{"compound": "VPt₂S₄Te₂", "space_group": "C2/m, #12", "method": "r2SCAN+rVV10", "density of states within about 0.2 eV of the Fermi level [states/eV per atom]": 0.317, "largest spin moment on one atom [μB]": 1.599}
{"compound": "MgScRhPt", "space_group": "F4̄3m, #216", "method": "OFR2", "density of states within about 0.2 eV of the Fermi level [states/eV per atom]": 0.468, "mean Fermi velocity [10⁵ m/s]": 4.073}
{"compound": "VPt₂S₆", "space_group": "P3̄m1, #164", "system": "4 GPa", "method": "OFR2", "density of states within about 0.2 eV of the Fermi level [states/eV per atom]": 0.311, "spin polarisation near the Fermi level [%]": 66.77, "largest spin moment on one atom [μB]": 1.341}
{"compound": "VGe₂", "space_group": "P6₂22, #180", "method": "HISS", "density of states within about 0.2 eV of the Fermi level [states/eV per atom]": 0.383, "energy relative to the MoSi2 type structure [meV/atom]": -61.77}
{"compound": "Ta₂Ga", "space_group": "I4/mmm, #139", "method": "DFT (r2SCAN)", "density of states within about 0.2 eV of the Fermi level [states/eV per atom]": 0.766, "mean Fermi velocity [10⁵ m/s]": 3.250, "shear modulus (Hill average) [GPa]": 78.93, "Young's modulus (Hill average) [GPa]": 207.5, "elastic constant C11 [GPa]": 247.0, "elastic constant C12 [GPa]": 184.9}
{"compound": "CaWMnP₂", "space_group": "I4̄m2, #119", "method": "DFT (r2SCAN)", "remark": "doubtful: it relaxed to a cell whose proportions differ from the given one's by over 8%", "density of states within about 0.2 eV of the Fermi level [states/eV per atom]": 0.527, "spin polarisation near the Fermi level [%]": 2.49, "largest spin moment on one atom [μB]": 3.192}
{"compound": "BaCo₃O₄", "space_group": "Cmmm, #65", "method": "EV93", "density of states within about 0.2 eV of the Fermi level [states/eV per atom]": 0.890, "spin polarisation near the Fermi level [%]": -77.22, "largest spin moment on one atom [μB]": 1.351}
{"compound": "Hf2Pt3Cu3", "space_group": "Pmmm", "system": "at 3 GPa", "method": "DFT-PBEsol", "density of states within about 0.2 eV of the Fermi level [states/eV per atom]": 0.703}
{"compound": "LiBi", "space_group": "P6₃/mmc, #194", "method": "TPSS", "remark": "doubtful", "density of states within about 0.2 eV of the Fermi level [states/eV per atom]": 0.392}
{"compound": "CrCo", "space_group": "Pnma", "system": "at 20 GPa", "method": "DFT (r2SCAN)", "density of states within about 0.2 eV of the Fermi level [states/eV per atom]": 1.041}
{"compound": "SrNbF₆", "space_group": "Fm3̄m, #225", "method": "SOGGA", "remark": "doubtful: the average over energy may be far from the value at the Fermi level itself, and can even change the other way", "density of states within about 0.2 eV of the Fermi level [states/eV per atom]": 1.738}
{"compound": "L12 PtNi3", "space_group": "Pm-3m", "method": "DFT (r2SCAN)", "remark": "doubtful: the cells may be in different spin or electronic states, so their differences needn't come from the stated change", "density of states within about 0.2 eV of the Fermi level [states/eV per atom]": 1.249, "mean Fermi velocity [10⁵ m/s]": 2.936, "spin polarisation near the Fermi level [%]": -75.04}